DFT results

low-cristobalite SiO2(101) (single-silanol coverage: 4.9 nm⁻²), band of the Si-O stretch of OH bonded to Si (mixed with the motion of the slab's own bonds; one mode per cell) at the reacting site after the step O-Hf(C5H5)(NMe2)2* → O-HfH(C5H5)(NMe2)* + MeN=CH2 (earlier: HfCp(NMe2)3 binds at O-H and loses NMe2 as HNMe2), computational cell 1.6 nm² in area; rev-vdW-DF2 (remark: not checked against measurements; the product may have lower forms); infrared intensity (per cell, field normal to the surface) 39 km/mol
H-covered Si(001)-2×1, band of the antisymmetric stretch of H bonded to two Si (one mode per cell) at the reacting site after the step H* + H* → H2(g) (with both atoms from the first of two neighbouring top atoms that aren't dimerised (SiH-H and SiH-H); each site atom also has an outer H), 2.4 nm² cell; rev-vdW-DF2 (remark: not checked against measurements; the product may have lower forms); infrared intensity (per cell, field normal to the surface) 5.1 km/mol